With PET-OMat-S (machine-learned potential), we obtain for orthorhombic MoO9W2 in Cmmm (biaxial ε∥ = -1.5%, (001) plane) an elastic strain energy of 9.621 meV per atom and a mean in-plane normal stress in the tension-positive convention of -6.818 GPa.
Calculations on rhombohedral yttrium orthoaluminate (YAlO3) in R3m with GGA-PBEsol yield a computed lowest direct bandgap of 2.607 eV.
Calculations on an ultrathin sheet of Bi3SbTe6 with LDA yield a computed lowest direct bandgap of 1.141 eV.
With PBE+D3(BJ), we obtain for trigonal Mo2S3Se in P3m1 (+0.5% [11-20] uniaxial strain) an a-axis length of 3.180 angstrom, a c of 12.22 angstrom, a density ρ of 5.676 g/cm3, a mean nearest-neighbour distance of 2.420 angstrom, a shortest Mo nearest-neighbour distance of 2.395 angstrom and a largest Mo–ligand distance in the first coordination shell of 2.521 angstrom.
With GGA-PBE, we obtain for trigonal LuO6TeTi in P312 a V/N of 12.6 Å3/atom.
With revPBE, we obtain for trigonal AsGa3P2 in P3m1 a computed lowest direct bandgap of 1.234 eV.
Calculations on monoclinic AlCuO12Sb4 in P2/m with SevenNet-l3i5 (machine-learned potential) yield a ΔHf of -1.39 eV per atom.
Calculations on tetragonal AlLa2O6Sc in P4/mmm with PET-MAD-S 1.6 (machine-learned potential) yield a lowest zone-centre optic mode frequency (negative when imaginary) of -72.80 cm⁻¹.
With PBE0@PBE, we obtain for trigonal Cd2SSe in P3m1 (uniaxial ε_[11-20] = +1.5%, ε⊥ = 0) a computed lowest direct bandgap of 2.284 eV.
With GGA-PBE, we obtain for orthorhombic LuNiSi in Pnma a total magnetic moment per atom of 0.00 μB/atom.
Calculations on orthorhombic HfO6Pb2Sn in Pmm2 with GGA-PBE yield a V/N of 14.4 Å3/atom.
With LDA, we obtain for Ba2TiSnO6 in Fm-3m a computed band gap Eg of 2.95 eV.
Calculations on tetragonal In3PSb2 in I4/mmm with LDA yield a density of states within about 0.2 eV of the Fermi energy of 0.562 states/eV per atom.
With revPBE, we obtain for Cr4N in P-43m (remark: doubtful: it includes the strain energy of another functional's geometry) a ΔHf of 0.40 eV per atom.
Calculations on zinc-blende gallium(III) nitride (biaxial ε∥ = -0.75%, (001) plane) with GGA-PBE yield a density ρ of 5.954 g/cm3, a mean nearest-neighbour distance of 1.965 angstrom, a shortest N nearest-neighbour distance of 1.965 angstrom, a largest N–ligand distance in the first coordination shell of 1.965 angstrom and a lattice strain Δd/d0 of the (001) planes of 0.770 %. In experiments on unstrained GaN (zincblende, F-43m), the density is 6.095 g/cm³.
Calculations on VMoS5 in I4mm with GGA-PBE yield a V/N of 30.5 Å3/atom.